Formula, Space group, Theory, Result
La₃O₄HSe, No. 166, optB86b-vdW, volume 17.4 Å³/atom
LaGdO₃ (lanthanum gadolinium oxide), No. 62, "r2SCAN+U, at the ground state's structure", estimated depth of Ce³⁺'s 5d level below the conduction band 0.44 eV